DFT results

NaCuSi (space group P6_3/mmc, hexagonal); PBEsol; Drude plasma energy (mean over directions) 6.867 eV; Drude plasma energy (in the basal plane) 7.667 eV; Drude plasma energy (along c) 4.888 eV; resistivity times mean free path, ρλ (mean over directions) 8.514 10⁻¹⁶ Ω m²; resistivity times mean free path, ρλ (in the basal plane) 7.022 10⁻¹⁶ Ω m²; resistivity times mean free path, ρλ (along c) 14.80 10⁻¹⁶ Ω m²
zinc selenide, (001) plane strained biaxially by +2.4%; HSE06@PBE; calculated smallest direct gap 2.150 eV [expt.: unstrained ZnSe (zincblende, F-43m): band gap 2.7 eV (298 K)]